DFT-HSE06 run on VNi2Si3 (space group P-4m2), Nb substituting for V, 1 in 4 finished: DOS near E_F (about ±0.4 eV) = 0.390 states/eV per atom
HISS+SOC run on orthorhombic TiW2NbO8(010) surface (space group Cmmm, No. 65), 10.3-Å-thick slab (remark: doubtful: it includes the strain energy of another functional's geometry) finished: surface energy γ = 1.3 J m-2
DFT-r2SCAN run on rhombohedral Rb2ScInCl6 (space group R-3, No. 148), neutral point defect V_Rb, cell size N_atoms = 30 finished: total spin moment per cell = 1 μB, largest atomic spin magnetic moment = 0.388 μB
DFT-r2SCAN run on tetragonal Pt4AuCu(101) surface (space group P4/mmm, No. 123), 10.7-Å-thick slab finished: work function Φ = 5.2 eV
DFT-PBEsol run on orthorhombic Ca2Ti2SO5 (space group Fmm2, No. 42) (remark: doubtful: the cell and its end members may not have kept one structure) finished: formation energy referenced to the I4/mcm phases of CaTiO3 and CaTiS3 = 14.25 meV atom⁻¹
DFT-r2SCAN run on Ba2Pb2Hf3ZrO12 (space group P-4m2) finished: cell volume per atom = 14 Å³/atom
PET-MAD-S 1.6 (machine-learned potential) run on trigonal RbMoTeO6(11-20) surface (space group P312, No. 149), 10.7-Å-thick slab finished: surface energy γ = -0.1 J m-2
DFT-r2SCAN run on orthorhombic Cu3BiS4 (space group Pmn2_1, No. 31) finished: unit cell dimension a = 7.643 Å, lattice parameter b = 6.566 Å, length of lattice vector c = 6.429 Å
r²SCAN+rVV10 run on cubic ScCo4Zn (space group F-43m, No. 216), neutral point defect Co_Sc, relative to the pure elements, supercell of 24 atoms (remark: doubtful: it includes the strain energy of another functional's geometry) finished: formation energy E_f = 2.1 eV
DFT-HSE06 run on tetragonal SrPdZnGe2(100) surface (space group I-4m2, No. 119), 8.5-Å-thick slab (remark: doubtful) finished: DOS near E_F (about ±0.2 eV) = 0.324 states/eV per atom
DFT-PBEsol run on tetragonal LaPtAlSi2 (space group I4mm, No. 107) finished: cell volume per atom = 19 Å³/atom
DFT-r2SCAN run on monoclinic WNbVCrC3 (space group Pm, No. 6) finished: formation enthalpy = -0.2 eV/atom
SevenNet-l3i5 (machine-learned potential) run on CsK2NaAu2As2 (space group Pm) (remark: doubtful: it relaxed to a cell whose proportions differ from the given one's by over 8%) finished: bulk modulus B = 18 GPa
DFT-HSE06 run on cubic BaSi2 finished: calculated widest band gap in the vicinity of the Fermi level = 0.371 eV, calculated occupied-unoccupied gap = 0.371 eV [experiment: BaSi2 (orthorhombic BaSi2 type, Pnma): band gap 1.3 eV (300 K, indirect)]
rVV10 run on SbTeI (space group C2/m), S substituting for Te, 1 in 12 finished: substitutional energy = -0.3 eV
DFT-HSE06 run on tetragonal Mg2CdZn2S5 (space group I-4m2, No. 119), point defect As_S (next to 2 Cd and 2 Mg), 1 out of 25 finished: calculated widest band gap in the vicinity of the Fermi level = 1.541 eV, calculated occupied-unoccupied gap = 1.338 eV, total spin moment per cell = 1 μB, largest atomic spin magnetic moment = 0.391 μB